perovskite-type TmRh3B, (111) facet, top layer TmRh3, then B / r²SCAN / work function 4.46 eV
MgZn2-type DyOs$_{2}$(0001), top layer Dy, then 3 Os / r²SCAN / work function 1.90 eV
La$_{4}$Os$_{6}$O$_{19}$(211) (I23), top layer O (out of OsO), then O, LaO$_{3}$ and OsO / r²SCAN / work function 4.31 eV
LaIn$_{2}$(011) (Imma), top layer La, then In / r²SCAN / work function 3.01 eV
ScZr$_{9}$O$_{20}$(012) (P1), top layer ScZr$_{4}$O$_{10}$, then Zr$_{5}$O$_{10}$ / r²SCAN / work function 5.65 eV
Pt2AuAl (P4/mmm), (101) surface, ending in half a plane of Au over Pt / r²SCAN / work function 4.99 eV
Mg$_{2}$B(01$\bar{1}$2) (R3m), top layer half a plane of Mg, then Mg / r²SCAN / work function 3.61 eV
tetragonal HoCo2Si2(001) slab (I4/mmm), half a layer of Ho termination above Si / r²SCAN / work function 2.80 eV
LaScSi (I4/mmm), (001) surface, ending in La over Si / r²SCAN / work function 2.28 eV
SrIr$_{2}$P$_{2}$(0001) (P3$_{2}$21), top layer half a plane of Ir, then P / r²SCAN / work function 3.89 eV
Y$_{2}$Ti$_{3}$Si$_{4}$(100) (P2$_{1}$/c), top layer Si, then Y / r²SCAN / work function 4.32 eV
La2IrIn8 (P4/mmm), (100) surface, ending in La2IrIn3 over 5 In / r²SCAN / work function 3.41 eV
La$_{2}$Co$_{3}$NiP$_{4}$(101) (P$\bar{4}$m2), top layer 2 La, then NiP / r²SCAN / work function 1.94 eV
fluorite-type AuIn$_{2}$(110), top layer AuIn$_{2}$, then AuIn$_{2}$ / r²SCAN / work function 4.34 eV
Y$_{4}$Ag$_{3}$Au(100) (P4/mmm), top layer Ag$_{3}$Au, then 4 Y / r²SCAN / work function 4.16 eV
EuPdCd(100) (Pnma), top layer Eu, then Cd / r²SCAN / work function 2.52 eV
Ho2Pd2In (P4/mbm), (100) surface, ending in half a plane of In over Pd / r²SCAN / work function 3.94 eV
LaMgNi4 (F-43m), (100) surface, ending in Mg over 2 Ni / r²SCAN / work function 3.50 eV
La$_{2}$Ni$_{2}$Zn(101) (Immm), top layer La, then 2 Ni / r²SCAN / work function 2.16 eV
Ti3GaN (Cmcm), (130) surface, ending in Ga over 3 Ti / r²SCAN / work function 3.96 eV
YRu2Zn20 (Fd-3m), (110) surface, ending in 0.5 Zn (out of 5 Zn) over YRuZn5, 5 Zn and 2 Zn / r²SCAN / work function 3.83 eV
L12 ZrIr3 (Pm-3m), (110) surface, ending in half a plane of Ir over ZrIr / r²SCAN / work function 4.39 eV
gamma-trigermanium tetranitride(111), top layer half a plane of Ge, then Ge and 4 N / r²SCAN / work function 5.84 eV
LaRu$_{3}$Si$_{2}$(11$\bar{2}$1) (P6/mmm), top layer half a plane of Ru, then LaRu$_{2}$Si$_{2}$ / r²SCAN / work function 4.16 eV